Calculations on MgAs₂O₆ [C2/m, No. 12] with LDA yield an electron band mass of 0.42 m₀.

Calculations on Ga₂AlNP₂(100) [Imm2, No. 44] (5.5 Å slab) with PBE yield a mean nearest-neighbour (NN) spacing of 2.133 Å, a distance between the top and bottom atomic planes of the slab of 4.359 Å and a minimum distance between any two atoms of 1.884 Å.